Simulation summary

Calculations on an O atom (neighbours In at 2.14 Å (which has 5 O), In at 2.16 Å (5 O), In at 2.18 Å (5 O), Zn at 2.29 Å (4 O)) in amorphous InGaZnO4 of low density (4.75 g/cm³) (defect-free, quenched sample 3, rearranged to a lower form, 1 eV broadening, energy scale calibrated to ZnO's measured peak) with LAK with a full core hole on r2SCAN geometries (remark: not checked against measurements; a learned potential made the glass) yield a peak cross-section of the O K-edge absorption (1st of 3 peaks) of 1.05 Mb, a peak cross-section of the O K-edge absorption (2nd of 3 peaks) of 0.69 Mb and a peak cross-section of the O K-edge absorption (3rd of 3 peaks) of 0.39 Mb.